Calculated properties

Formula; Space group; Theory; Result
ordered W1.5Mo0.5S3O; Cm; PBE+D3(BJ); "mean distance from S to its 3 nearest neighbours 2.397 Å; mean distance from O to its 3 nearest neighbours 2.082 Å"
HfTi3S4O4; Cmmm; DFT-PBE; mean distance from S to its 3 nearest neighbours 2.439 Å